Calculated properties

Calculations on a regular C-O bond near the interface of SiO2 on 4H-SiC(1-100) (0.4 Å into the amorphous SiO2 from interface 1, total charge 0, reaction: C-O + H2O → C-OH + H-O) with HSE (remark: one path at one site in one model; may include a change elsewhere in the stack; more than one step, with one saddle converged; the reactants have a lower arrangement; not checked against measurements) yield a forward barrier height of 2.10 eV. With HISS, we obtain for near-interface V_N, Si3N4 on the polar faces of Al0.25Ga0.75N (1.8 Å into the amorphous Si3N4 from interface 2, the N face, (000-1), of Al0.25Ga0.75N against Si3N4, total charge +2, reaction: H in the N vacancy → the vacancy + H on a nearby anion) (remark: one path at one site in one model; not checked against measurements) a forward barrier height of 3.30 eV, an activation energy for the reverse reaction, Ea,r of 1.42 eV and a reaction energy of 1.88 eV. With r2SCAN+rVV10, we obtain for a Si dangling bond (backed by one Ge, one O and one Si) near the interface of SiO2 on Si0.5Ge0.5(001) strained to Si (0.7 Å into the Si0.5Ge0.5 from interface 2, total charge 0, reaction: Si-H + H′2 → Si-H′ + HH′) (remark: one path at one site in one model; the reactants have a lower arrangement; the same calculation in HSE06 missed its lab check) a forward barrier height of 1.58 eV.